DFT results

We ran rev-vdW-DF2 on atomic boron incorporated interstitially just below the Al-terminated (100) facet of NiAl (B coverage of 1.5 atoms/nm², most favorable site 2.15 to 4.3 Å beneath the surface) (remark: run without spin, though it may be magnetic) and found that its Δz of B from the topmost clean-surface atoms (positive outward) is -3.51 Å, its B–Ni NN distance is 1.91 Å, its B–Al NN distance is 2.09 Å and its q_Bader(B) is -1.11 e.